InSnBa2 in Cm, No. 8 by DFT (PBEsol) → density of states within about 0.4 eV of the Fermi level 0.654 states/eV per atom
Cr3Si-type PtNb3 by optB88-vdW → density of states within about 0.4 eV of the Fermi level 1.123 states/eV per atom